First-principles data

C15 Co2Ti, point defect Ca_Ti, 1 out of 8 / DFT-HSE06 / mean density of states in a window of roughly ±0.4 eV centred on E_F 0.818 states/eV per atom